Calculated properties

La₀.₈Hf₀.₂O₀.₇₃N₀.₅₈ glass | r2SCAN with HSE06's shift (remark: a learned potential made the glass) | calculated Tauc gap 2.94 eV | refractive index at 633 nm 2.424
(TiO₂)₀.₄₁₃(HfO₂)₀.₃₂₈(ZrO₂)₀.₂₀₁(Nb₂O₅)₀.₀₅₈ glass | r2SCAN with HSE06's shift (remark: a learned potential made the glass) | calculated Tauc gap 4.27 eV | refractive index at 633 nm 2.248
HfO₂–TiO₂ glass (50 mol% HfO₂, 50 mol% TiO₂) | r2SCAN with HSE06's shift (remark: a learned potential made the glass) | calculated Tauc gap 4.20 eV | refractive index at 633 nm 2.251
amorphous Bi50Ta41Hf9 oxide | r2SCAN with HSE06's shift (remark: a learned potential made the glass) | calculated Tauc gap 3.89 eV | refractive index at 633 nm 2.288
Si₀.₈Mg₀.₂O₁.₄N₀.₂₇ glass | r2SCAN with HSE06's shift (remark: a learned potential made the glass) | calculated Tauc gap 5.95 eV | refractive index at 633 nm 1.604
(Ta₂O₅)₀.₄₅₉(La₂O₃)₀.₃₄₂(HfO₂)₀.₁₉₈ glass | r2SCAN with HSE06's shift (remark: a learned potential made the glass) | calculated Tauc gap 4.99 eV | refractive index at 633 nm 2.066
amorphous Si58B30Ba6Ge6 oxide | r2SCAN with HSE06's shift (remark: a learned potential made the glass) | calculated Tauc gap 6.60 eV | refractive index at 633 nm 1.502
Si₀.₆₈B₀.₂₂Mg₀.₁O₀.₄₄N₀.₉ glass | r2SCAN with HSE06's shift (remark: a learned potential made the glass) | calculated Tauc gap 4.62 eV | refractive index at 633 nm 1.859
Ge₁₆Sb₉Se₇₅ glass (at.%) | r2SCAN with HSE06's shift (remark: a learned potential made the glass; this method failed a lab check: Tauc gap, between like materials) | calculated Tauc gap 1.62 eV
amorphous Hf78Lu22 oxynitride with 50% N | r2SCAN with HSE06's shift (remark: a learned potential made the glass) | calculated Tauc gap 3.32 eV | refractive index at 633 nm 2.445
(ZrO₂)₀.₇₈(Bi₂O₃)₀.₂₂ glass | r2SCAN with HSE06's shift (remark: a learned potential made the glass) | calculated Tauc gap 3.98 eV | refractive index at 633 nm 2.272
Si₀.₅₄B₀.₄₆O₁.₄₉N₀.₁₈ glass | r2SCAN with HSE06's shift (remark: a learned potential made the glass) | calculated Tauc gap 5.75 eV | refractive index at 633 nm 1.502
amorphous Si30Te70 | r2SCAN with HSE06's shift (remark: a learned potential made the glass; this method failed a lab check: Tauc gap, between like materials) | calculated Tauc gap 1.26 eV
(SiO₂)₀.₈₂₄(B₂O₃)₀.₁₇₆ glass | r2SCAN with HSE06's shift (remark: a learned potential made the glass) | calculated Tauc gap 8.36 eV | refractive index at 633 nm 1.465
(SiO₂)₀.₇₀₁(K₂O)₀.₁₉₅(B₂O₃)₀.₁₀₄ glass | r2SCAN with HSE06's shift (remark: a learned potential made the glass) | calculated Tauc gap 6.45 eV | refractive index at 633 nm 1.484
amorphous Pb19Te81 oxide | r2SCAN with HSE06's shift (remark: a learned potential made the glass) | calculated Tauc gap 3.54 eV | refractive index at 633 nm 2.205